We ran PBEsol at r2SCAN's lattice on N_O–V_O in zircon-type HfSiO4 (charge +3, C1 symmetry, local vibrational mode: the highest of 2, an asymmetric O-N-Si stretch, in a phonon gap) (remark: its lab check passed, but had no case like this) and found that its harmonic frequency ω is 777 cm^-1.
We ran DFT-PBEsol on the band of the O-H stretch of weakly hydrogen-bonded OH bonded to Ga (one mode per cell) at the reacting site before the step O-H* + Si2Cl6 → O-Si(SiCl3)Cl2* + HCl (SiCl3 = trichlorosilyl) on amorphous InGaZnO4 with a surface OH density of 6.9 nm⁻² (1.2 nm² cell) (remark: such values missed their lab check in r2SCAN+rVV10; one small patch, and a learned potential made the glass) and found that its harmonic frequency ω is 3478 cm^-1.
We ran DFT-PBEsol on the band of the antisymmetric C-H stretch of CH3 bonded to Ge (2 modes per cell) at the reacting site after the step GeH3CH3(g) → GeH2CH3* + H* (at the two atoms of one dimer (bare Si and bare Si)) on clean Si(001)-2×1 (2.4 nm² cell) (remark: the product may have lower forms) and found that its intensity-weighted harmonic frequency ΣI_iω_i/ΣI_i is 3057 cm^-1.
When the band of the bend of CH bonded to two C and Ru (mixed with the C-C stretch of CH bonded to two C and Ru; the 3rd highest in wavenumber of 6 such; 2 modes per cell) at the reacting site after the step O-H* + RuCpEt(CO)2 → O-Ru(C5H5)(CO)2* + C2H6 on hydroxylated α-cristobalite SiO2(101) (single silanols, 4.9 OH/nm²) (1.6 nm² cell) is calculated with r2SCAN+rVV10 (remark: such values missed their lab check in r2SCAN+rVV10; the product may have lower forms), the intensity-weighted harmonic frequency ΣI_iω_i/ΣI_i is 1081 cm^-1.
When the band of the bend of OH bonded to two Hf (the 2nd highest in wavenumber of 3 such; one mode per cell) at the reacting site after the step O-H* + Si2Cl6 → O-Si(SiCl3)Cl2* + HCl (SiCl3 = trichlorosilyl) on HfO2(-111) (monoclinic, hydroxylated, terminal OH 2.3/nm², bridging OH 2.3/nm²) (1.3 nm² cell) is calculated with rev-vdW-DF2 (remark: such values missed their lab check in r2SCAN+rVV10; the product may have lower forms), the harmonic frequency ω is 973 cm^-1.
We ran r2SCAN+rVV10 on a gain peak (mostly the symmetric C-H stretch of CH3 bonded to N; the lower in wavenumber of 2 such) in the infrared difference spectrum (after less before, reacting groups only, field normal to the surface, 20 cm-1 line width) of the step Hf(NMe2)4 → Hf(NMe2)3* + NMe2* on bare (111)-oriented Al (1.1 nm² cell) (remark: such values missed their lab check in r2SCAN+rVV10; the product may have lower forms) and found that its harmonic frequency ω is 2903 cm^-1.
When the band of the rock of NH2 bonded to Si (5 modes per cell) at the reacting site before the step Ru(dmbd)(CO)3 → Ru(dmbd)(CO)2* + CO (dmbd = 2,3-dimethylbutadiene) on β-Si3N4(0001) with 6.0 NH2 and 6.0 NH per nm² (1.5 nm² cell) is calculated with DFT-PBEsol (remark: such values missed their lab check in r2SCAN+rVV10), the intensity-weighted harmonic frequency ΣI_iω_i/ΣI_i is 874 cm^-1.
We ran rev-vdW-DF2 on the band of the bend of CH bonded to two C and two Mo (mixed with the C-C stretch of CH bonded to two C and two Mo; C-C stretch of CH bonded to two C and Mo; the 5th highest in wavenumber of 7 such; one mode per cell) at the reacting site before the step C5H5* → C5H4* + H* (earlier: Cp is adsorbed alone) on bare Mo(110) (1.1 nm² cell) (remark: such values missed their lab check in r2SCAN+rVV10) and found that its harmonic frequency ω is 971 cm^-1.